Simulation summary

## Ni8Al (I4/mmm, no. 139), V_Ni (q = 0) (next to 1 Al and 11 Ni), 27-atom cell, Ni-rich
SevenNet-0 (machine-learned potential) results
formation energy: 1.34 eV